First-principles data

CCSD(T) with measured sublimation enthalpies and rev-vdW-DF2's formation energy of the solid gives the reaction NiCp(NO)(g) + 2 AlI3(g) + 4 H2(g) → NiAl(s) + AlCp(g) + 1/2 N2(g) + H2O(g) + 6 HI(g) a heat of reaction at 298 K (ΔH) of 2.45 eV.

r²SCAN gives a Zn atom (bonded to 5 O; to 4 O without the defect; 2.44 Å from the defect) at interstitial H (charge -1; as a hydroxyl; nearest metals Zn at 2.3 Å, Zn at 2.4 Å, Zn at 2.5 Å, In at 2.5 Å and Zn at 2.8 Å) in amorphous In-Ga-Zn-O (In:Ga:Zn = 5:1:6) (remark: such values missed their lab check; a learned potential made the glass; it may ionize in a larger cell; metals trap two of the electrons, and in HSE06 such forms are almost never as stable as charge +1) a zinc-67 quadrupolar coupling C_Q of -13.8 MHz and a quadrupolar asymmetry parameter ηQ of 0.52.

HSE06 predicts that Li on Ga's site next to Mg on Ga's site in wurtzite GaN (space group P63mc) (in its lowest form at each charge) (remark: the pair may not be bound; not checked against measurements) has a relaxation volume in charge state -3 with the Fermi level at the valence band maximum of 5.9 Å3, a ΔV_rel (q = -3, EF = EC) of -12.4 Å3, a formation energy shift per percent of tensile biaxial (001) strain, q = -3, at EF = EV of -78 meV/%, a strain derivative of the defect formation energy for uniaxial stress along [100] (tensile strain positive), charge state -3, EF at the VBM, minimum over defect orientations of -28 meV/% and a formation energy change per unit tensile strain under [100] uniaxial stress, highest value over orientations, q = -3, EF at the valence band maximum of -24 meV/%.

r²SCAN gives a Ga atom (neighbours O at 1.84, 1.85, 1.86 and 1.92 Å; nearest metal Zn at 2.82 Å; 4.86 Å from the defect) at an O vacancy with one H 3.6 Å away (charge 0; as H on metal; the missing O was bonded to 1 Ga and 3 Zn; the metals nearest to the vacant site are Zn at 1.4 Å, Ga at 1.8 Å, Ga at 3.2 Å, Zn at 3.4 Å and Ga at 3.6 Å) in amorphous In-Ga-Zn-O (In:Ga:Zn = 1:3:2) (remark: not checked against measurements; a learned potential made the glass; this method's Ga and In couplings were 30 to 70% too small in two measured radicals; the isotropic part lacks core polarization; this form is never the stable one in HSE06) an isotropic hyperfine coupling a_iso of gallium-69 of 77.4 MHz, a principal hyperfine parameter Aii(⁶⁹Ga), smallest by absolute value of 74.6 MHz, a gallium-69 principal hyperfine parameter A of intermediate magnitude of 74.7 MHz and a gallium-69 principal hyperfine parameter A of largest magnitude of 82.9 MHz.

binary-encounter-Bethe (BEB) theory on G0W0 levels//ωB97X-D3(BJ) gives gaseous SnCl4(NHMe2) (name: tetrachloro(dimethylamine)tin) (remark: not checked against measurements) a 100 eV total electron ionisation (EI) cross-section of 24.6 Å², a 200 eV total electron ionisation (EI) cross-section of 18.9 Å², a 500 eV total electron ionisation (EI) cross-section of 10.8 Å² and a 1000 eV total electron ionisation (EI) cross-section of 6.50 Å².

LAK on r²SCAN geometries predicts that an O atom (bonded to 1 In and 2 Zn; 3.74 Å from the defect) at an O vacancy with one H 3.6 Å away (charge -1; as H on metal; the missing O was bonded to 1 In, 2 Ga and 1 Zn; the metals nearest to the vacant site are Ga at 1.3 Å, In at 1.7 Å, Zn at 2.7 Å, Ga at 3.1 Å and Zn at 3.3 Å) in amorphous In-Ga-Zn-O (In:Ga:Zn = 2:1:3) (remark: such values missed their lab check; a learned potential made the glass; metals trap two of the electrons, and in HSE06 such forms are almost never as stable as charge +1) has a ¹⁷O C_Q of 4.30 MHz.

HSE06-D3(BJ) on r²SCAN+rVV10 geometries gives one H atom on free-standing monolayer h-BN with a Stone-Wales defect (the relaxed defect's two sides differ, and one is called the upper, where it lands from above) (remark: the atom heals the defect) a magnetic moment from the integrated net spin density of 1 μB and a calculated band gap at Γ for a periodic sheet of 72 atoms of 2.01 eV.

G0W0@ωB97X-D3(BJ)//ωB97X-D3(BJ) gives gaseous GeH2(tBu) (name: (tert-butyl)dihydridogermanium) (remark: not checked against measurements) a binding energy of occupied level 1, counted from the highest, with levels of like energy grouped of 8.0 eV, a binding energy of occupied level 2, counted from the highest, with levels of like energy grouped of 10.0 eV, a binding energy of occupied level 3, counted from the highest, with levels of like energy grouped of 10.3 eV, a binding energy of occupied level 4, counted from the highest, with levels of like energy grouped of 11.6 eV, a binding energy of occupied level 5, counted from the highest, with levels of like energy grouped of 11.9 eV and a binding energy of occupied level 6, counted from the highest, with levels of like energy grouped of 12.1 eV.

r²SCAN gives an O atom (bonded to 2 In and 2 Zn; 2.80 Å from the defect) at interstitial H (charge -1; as H on metal; nearest metals In at 1.9 Å, In at 2.0 Å, Zn at 2.5 Å, Zn at 2.8 Å and In at 3.0 Å) in indium zinc oxide (amorphous, 2 In per 1 Zn) (remark: not checked against measurements; a learned potential made the glass; usually not the lowest form at this charge; without the cell's charged background, about 0.2 eV higher per unit of positive charge; with the core hole its sign may differ) an initial-state O 1s core-level binding energy shift relative to the O average in the defect-free film of 0.01 eV and an O 1s binding energy shift in the initial-state approximation, relative to the same atom without the defect of -0.21 eV.

r²SCAN with HSE06 band edges gives Ti_Al in ordered In₀.₂₅Al₀.₇₅P (space group P-43m, #215) (an ordered alloy) (remark: such peaks were too low in GaN; this method missed its lab check on levels) a peak photon energy emitted if electron capture by the +1 charge state is radiative of 1.08 eV.

PBEsol on r²SCAN geometries gives one impact of a neutral 5 eV Cl atom on bare (-111)-oriented monoclinic HfO₂ surface (incident along the normal, on a line that passes 0.80 Å from O 1.2 Å below the top and 1.59 Å from Hf 1.2 Å below the top, slab at 0 K) (remark: not checked against measurements; one trajectory, not a mean) a net energy change after the Cl impact: relaxed slab with the Cl plus whatever left it at rest, minus pristine slab plus free Cl of -1.58 eV.

LAK ΔSCF on r²SCAN geometries predicts that a C atom (bonded to 6 Ti at 2.02 to 2.10 Å; 2.9 Å from the defect's centre; 2.0 Å into the electrode from the electrode's other outer plane) at interstitial H (4.1 Å into the electrode from the electrode's outer plane) in a stack of Ti₃AlC(001)/m-HfO₂(001)/Ti₃AlC(001) MIM structure (remark: atoms' shifts narrowly missed their lab check; one small model of the interface; the stack's own moments are left out) has a C 1s XPS peak position in binding energy (EF = 0, calibrated to one measured peak) of 282.05 eV and a shift in the carbon 1s binding energy from its average in the interior of the electrode in the structure without the defect of 0.04 eV.